NbVN<sub>2</sub> (P-6), neutral antisite Nb on the vanadium sublattice (site 2 of 3), 36 atoms per supercell by PBEsol -> mean outward NN displacement Δr around the defect 0.044 angstrom, largest displacement of a host atom 0.045 angstrom
TiWPd2Si4 (P4/mmm), neutral W vacancy, 32-atom cell by PBEsol -> mean outward NN displacement Δr around the defect -0.061 angstrom, largest displacement of a host atom 0.087 angstrom